DFT results

r2SCAN+SOC gives a neutral Zn-on-Y antisite defect in YPt₂Zn (P4/mmm) (periodic cell with 32 atoms) an average DOS within approximately ±0.4 eV of the Fermi level of 0.265 states/eV per atom.
SCAN predicts that Cu-site Li in CoNiCuAl₂ (P3m1) (1/6 substitution) has an average DOS within approximately ±0.4 eV of the Fermi level of 0.563 states/eV per atom.